Simulation summary

GaAlO3 (space group Pnma, no. 62) by r2SCAN+rVV10 => ΔHf -2.61 eV/atom
ordered Sn0.2Si0.8C (space group I-4m2, no. 119) by PET-MAD-S 1.6 (machine-learned potential) => ΔHf -0.05 eV/atom
SnCuCaO4 (space group I4mm, no. 107) by SevenNet-l3i5 (machine-learned potential) => ΔHf -1.54 eV/atom
LaVSe4 (space group P2/m) by PBE+D3(BJ) => ΔHf -0.95 eV/atom
Co2Pd4Si3 (space group Amm2, no. 38) by PET-OMat-S (machine-learned potential) => ΔHf -0.56 eV/atom
YReIr2Si2 (space group Cmmm) by PET-OMat-S (machine-learned potential) => ΔHf -0.66 eV/atom
Ni3N4 (space group Fd-3m) by r2SCAN => ΔHf 0.54 eV/atom
ZnPb2S2Se (space group P3m1, no. 156) by PBEsol => ΔHf -0.48 eV/atom